SnAuCu in I4/mmm, No. 139, DFT-r2SCAN optimised crystal structure by LAK => product ρλ of resistivity and mean free path (constant mean free path, along a) 9.46 ×10⁻¹⁶ Ω m², product ρλ of resistivity and mean free path (constant mean free path, along c) 16.8 ×10⁻¹⁶ Ω m², product ρλ of resistivity and mean free path (constant mean free path, from the conductivity's mean over directions) 11.1 ×10⁻¹⁶ Ω m²